- In3GaP3Bi (Cm): PET-OMAD-S (machine-learned potential) formation energy from the elements -0.10 eV/atom
- NaSr4Ta3O12 (Im-3m): HSE06 hybrid DFT formation energy from the elements -2.95 eV/atom
- C12H16HgN2S8 (C2/m): r2SCAN+D3(BJ) formation energy from the elements -0.02 eV/atom
- Nb2Ge (I4/mmm): TPSS (remark: doubtful: it includes the strain energy of another functional's geometry) formation energy from the elements -0.32 eV/atom
- Ta2NbGe3C6 (P3m1): HSE06 hybrid DFT formation energy from the elements 0.29 eV/atom
- RbAgBr3 (I4/m): r2SCAN meta-GGA (remark: doubtful: it includes the strain energy of another functional's geometry) formation energy from the elements -1.16 eV/atom
- TaHf2S2Se4 (P3m1): r2SCAN+rVV10 formation energy from the elements -1.41 eV/atom
- Ir3Te4 (R-3m): MACE-MPA-0 (machine-learned potential) (remark: doubtful: it includes the strain energy of another functional's geometry) formation energy from the elements -0.09 eV/atom
- Sc6CoZn5 (Immm): PET-OMat-S (machine-learned potential) formation energy from the elements -0.38 eV/atom
- HfW3Se5Te3 (P3m1): HSE06 hybrid DFT (remark: doubtful: it includes the strain energy of another functional's geometry) formation energy from the elements -0.32 eV/atom
- CaYPt2Ga (Imm2): r2SCAN-L (remark: doubtful: it includes the strain energy of another functional's geometry) formation energy from the elements -1.04 eV/atom
- Hf3CrSe8 (P-3m1): rev-vdW-DF2 formation energy from the elements -1.09 eV/atom